Simulation summary

Calculations on the gas-phase oxygen transfer Ir(acac)(CO)2 + N2O → IrO(acac)(CO)2 + N2 (acac: acetylacetonate) with PW6B95-D3(BJ)//ωB97X-D3(BJ) (remark: the same calculation in ωB97M-V missed its lab check on activation energies) yield a TS enthalpy at 298 K relative to separated reactants (singlet pathway, step 1 of 2) of 180.7 kJ/mol.
With r²SCAN + a Boltzmann size-effect model, we obtain for cubic Laves phase Al$_{2}$La (monocrystalline with (001) top facet, current flow along [110], zero surface specularity) (remark: not checked against measurements; its bulk resistivity comes from a calculation that missed its lab check) a 295 K resistivity of a 5 nm-thick film of 70.5 μΩ cm, a 295 K resistivity of a 10 nm-thick film of 60.8 μΩ cm and a 295 K resistivity of a 20 nm-thick film of 55.9 μΩ cm.
With rev-vdW-DF2//r²SCAN+rVV10, we obtain for the reaction O-H* + PH3 → O-PH2* + H2 on a-Al$_{2}$O$_{3}$ slab with 7.2 surface OH per nm² (A = 1.11 nm² per cell) (remark: r2SCAN+rVV10 missed its lab check on barriers; includes a surface proton's move; one patch of a glass that a learned potential made; other bonds change too; the slab has a lower form) a ΔE‡ (from the adsorbed state) of 2.33 eV.
Calculations on the tetragonal (P42/nmc) phase of ZrO$_{2}$ doped with Mg on 3.12% of cation sites, with 1.56% of the O sites vacant for charge compensation (coherent with the (111) plane of the polar phase at 0% biaxial strain, in its own most stable orientation, one SQS supercell (Zr$_{31}$MgO$_{63}$)) with r²SCAN+rVV10 (remark: this method missed its lab check) yield a ΔE relative to the polar Pca2_1 film of 16.3 meV per formula unit.
With LAK + Landauer transport, we obtain for the fcc Cu(111)/F/fcc Cu(111) junction with 3 F atoms per nm² (bottom-to-top order, close-packed directions parallel, both leads aligned) (remark: the same calculation in r2SCAN missed its lab check on sharp joins of pure metals; an idealized interface) a RA of 0.255 fΩ m², a mean electron reflection probability of 22.2 % and a Landauer–Büttiker conductance per unit area of 0.8696 ×10¹⁵ S/m².
With r²SCAN with HSE06 band edges + a polaron self-interaction correction, we obtain for the point defect $\mathrm{Mg_{Al}}$ in alpha-aluminum trifluoride (R$\bar{3}$c) (remark: this method missed its lab check on levels) a zero-phonon line for electron capture in charge state 0 of 7.35 eV, a Franck–Condon shift for electron capture at charge 0 of 2.20 eV, an average phonon energy for electron capture in charge state 0 of 56 meV, a Huang–Rhys factor S (lower bound, electron capture, q = 0) of 39.1, a classical energy barrier to non-radiative electron capture by the defect in charge state 0 of 3.00 eV and an emission FWHM at room temperature for electron capture in charge state 0 of 0.93 eV.
With PBEsol ΔSCF on r²SCAN+rVV10 geometries, we obtain for a Si atom (in C3H9Si; bonded to 3 C, and to O of the surface) of the adsorbed product of the step O-H* + SiMe3(NMe2) → O-SiMe3* + HNMe2 on 4H-SiC(0001), with one OH on each top Si atom (coverage 1.02 per nm²) (remark: not checked against measurements; an idealized termination; the product may have lower forms) a Si 2p3/2 core-level shift relative to Si bonded to N and 3 C in gas-phase SiMe3(NMe2) of -0.16 eV.
Calculations on the gas-phase dissociation tBu-amd → (CH3)3CNCNC(CH3)3 + CH3 (parent molecule: the neutral radical of the N,N'-di-tert-butylacetamidinato ligand) with r²SCAN-D4//ωB97X-D3(BJ) (remark: not checked against measurements) yield a bond cleavage energy at 0 K of 0.50 eV.
With rev-vdW-DF2, we obtain for H loss from CH$_{3}$NCH* to give CH$_{2}$NCH* and H* on the N-terminated (10$\bar{1}$1) facet of epsilon-TaN (remark: not checked against measurements) an energy change of the surface reaction, each species adsorbed on its own of -0.49 eV.
Calculations on an intermediate of the gas-phase ligand exchange Ni(CH2CHCH2)Cp + Al(CH3)3 → Ni(CH3)Cp + Al(CH2CHCH2)(CH3)2 (singlet state, old and new bonds both present) with ωB97X-D3(BJ) yield an entropy change from the isolated reactants at 298 K and 1 bar of -195.4 J/(mol K), a r_Ni–Al (extra reactant–reactant bond) of 2.78 Å, a Mayer bond order of the additional Ni–Al bond between the two reactants of 0.16 and a net charge of the first reactant fragment from Hirshfeld population analysis of 0.09 e.
Calculations on one Co atom on free-standing monolayer 1T-HfS2 with one S vacancy in the upper face with rev-vdW-DF2 on r²SCAN+rVV10 geometries (remark: the same calculation in r2SCAN+rVV10 missed its lab check) yield an E$_{b}$ at the lowest-energy site, relative to the free atom (positive = bound) of 4.85 eV, an energy at the penetration transition state, referenced to the free atom of -2.83 eV, a lowest-energy-site energy with respect to an adatom on the pristine monolayer of -0.87 eV and a transition-state energy for passing through the sheet, relative to an adatom on the pristine sheet of 1.15 eV.
Calculations on a C atom (in C4F6; bonded to 2 F and C) of reacted hexafluorobutadiene (turned into C5H3F6 (with CH3 from the slab, on Si)) on α-cristobalite SiO2(101) with 4.9 Si-CH3 per nm² (coverage 0.61 per nm²) with PBEsol ΔSCF on r²SCAN+rVV10 geometries (remark: its lab check passed, but had no case like this; other products may be lower) yield an E$_{B}$(C 1s) (adsorbate-free surface E$_{vac}$ = 0, calibrated to one experimental line) of 294.41 eV.
With r²SCAN+rVV10, we obtain for a free-standing ZrO$_{2}$ slab (parent phase: polar orthorhombic Pca21, orientation: (110), cation layers: 8) (polar along c, each face carrying 3 NH$_{3}$ per 37 Å² surface cell) (remark: not checked against measurements) a σ$_{surf}$ along the 5.08 Å cell vector (tension-positive convention) of -1.74 N/m, a surface stress σ$_{s}$ perpendicular to the 5.08 Å cell vector (negative if compressive) of 0.65 N/m and a magnitude of the shear component of the surface stress along the 5.08 Å axis of 0.00 N/m.
Calculations on an O atom (in C5MoO5; bonded to C and Mo) of reacted Mo(CO)6 (split into C5MoO5 (on Co) and CO (on Co)) on pristine Co(0001) (adsorption density 1.19 nm⁻²) with r²SCAN ΔSCF on r²SCAN+rVV10 geometries (remark: not checked against measurements; other products may be lower) yield an O 1s XPS chemical shift (work function of the adsorbate-free surface added) from O bound to C in gas-phase molybdenum hexacarbonyl of -3.67 eV, an initial-state part of the O 1s shift (relative to O bonded to C in gaseous hexacarbonylmolybdenum, after adding the adsorbate-free surface's work function) of -0.79 eV and a final-state (screening) part of the O 1s shift (relative to O bonded to C in gaseous hexacarbonylmolybdenum, after adding the adsorbate-free surface's work function) of -2.88 eV.
With HSE06 on r²SCAN geometries, we obtain for an O atom (bonded to 1 In, 1 Ga and 2 Zn at 1.88 to 2.29 Å) in amorphous InGaZnO$_{4}$ quenched at 3 K/ps (pristine, quenched model 5) (remark: such values missed their lab check; a learned potential made the glass) a nuclear quadrupole coupling constant C_Q of ¹⁷O of -2.39 MHz.
Calculations on the gas-phase dissociation Fe(CO)4(NH3)⁺ → Fe(CO)4 + NH3⁺ with ωB97M-V//ωB97X-D3(BJ) (remark: not checked against measurements; the double hybrid and the other functionals disagree; far from the other functionals; a ground state's spin is unsure) yield a fragmentation energy at 0 K of 4.59 eV.